First-principles data

PET-OMAD-S (machine-learned potential) predicts that Y2Nb3C4 [C2/m] has an energy of formation of -0.58 eV/atom.

SevenNet-0 (machine-learned potential) predicts that Al3RuTa2 [P6_3/mmc] has an energy of formation of -0.48 eV/atom.

MACE-MPA-0 (machine-learned potential) predicts that HfIrRhSn [I-4m2] has an energy of formation of -0.74 eV/atom.

PET-MAD-S 1.6 (machine-learned potential) gives SSbSc2 [Pnma] an energy of formation of -1.64 eV/atom.

MS0 gives O3TiW [C2/m] (remark: doubtful: it includes the strain energy of another functional's geometry) an energy of formation of -2.19 eV/atom.

MS-B86bl predicts that Ba3Sr3Ca [P63/m] (remark: doubtful: it includes the strain energy of another functional's geometry) has an energy of formation of 0.02 eV/atom.

OFR2 gives CuInO3 [R3m] (remark: doubtful: it includes the strain energy of another functional's geometry) an energy of formation of -1.10 eV/atom.

BLYP predicts that AlGaMgO4 [Imma] (remark: doubtful: it includes the strain energy of another functional's geometry) has an energy of formation of -2.62 eV/atom.

LDA predicts that In4Ga2PAs5 [Pm] (remark: doubtful: it includes the strain energy of another functional's geometry) has an energy of formation of -0.23 eV/atom.

PBEsol predicts that Cu2TaV3 [Amm2] has an energy of formation of 0.05 eV/atom.

HSE06 gives Co5Cu3Ni6Ru [P31m] (remark: doubtful) an energy of formation of -0.05 eV/atom.

r2SCAN+rVV10 predicts that a two-dimensional (2D) nanosheet of Ga2Mg2S2Se3 [P-3m1] (number of layers: 1) has an energy of formation of -1.14 eV/atom.